First-principles data

* an isolated pair of neutral Ni and Lu atoms, lowest electronic state found, head-on collision, by centre-of-mass energy: scalar-relativistic PBE0 (remark: not checked against measurements) minimum approach distance at an energy of 1 eV 1.695 Å, minimum approach distance at an energy of 3 eV 1.613 Å, minimum approach distance at an energy of 10 eV 1.458 Å, minimum approach distance at an energy of 30 eV 1.274 Å, minimum approach distance at an energy of 100 eV 1.047 Å, minimum approach distance at an energy of 300 eV 0.841 Å
* manganese–cobalt neutral-atom pair in isolation, lowest electronic state found, head-on collision, by centre-of-mass energy: scalar-relativistic ωB97M-V (remark: not checked against measurements) minimum approach distance at an energy of 1000 eV 0.515 Å, minimum approach distance at an energy of 3000 eV 0.3598 Å
* silver–iodine neutral-atom pair in isolation, lowest electronic state found, head-on collision, by centre-of-mass energy: scalar-relativistic MP2 (remark: not checked against measurements) minimum approach distance at an energy of 1 eV 1.946 Å, minimum approach distance at an energy of 3 eV 1.866 Å, minimum approach distance at an energy of 10 eV 1.699 Å, minimum approach distance at an energy of 30 eV 1.486 Å, minimum approach distance at an energy of 100 eV 1.225 Å
* germanium–zirconium neutral-atom pair in isolation, lowest electronic state found, head-on collision, by centre-of-mass energy: scalar-relativistic Hartree-Fock (remark: not checked against measurements) minimum approach distance at an energy of 1 eV 2.068 Å, minimum approach distance at an energy of 3 eV 1.923 Å, minimum approach distance at an energy of 10 eV 1.667 Å, minimum approach distance at an energy of 30 eV 1.403 Å, minimum approach distance at an energy of 100 eV 1.105 Å, minimum approach distance at an energy of 300 eV 0.845 Å